First-principles data

BaF4O2W (space group Cm, no. 8), gap: HSE06, wavelength: 589, thickness: 500; an independent-particle absorption spectrum (r²SCAN, shifted to HSE06's gap); calculated blueshift of the optical absorption onset from the electronic band gap: 0.19 eV; optical constant n at 589 nm: 1.74; birefringence Δn at 589 nm: 0.209
KMoO6Ta (space group R3m, no. 160), gap: G0W0, wavelength: 285, thickness: 500; an independent-particle absorption spectrum (r²SCAN, shifted to G0W0's gap); calculated blueshift of the optical absorption onset from the electronic band gap: 0.23 eV; optical constant n at 285 nm: 3.42; birefringence Δn at 285 nm: 0.222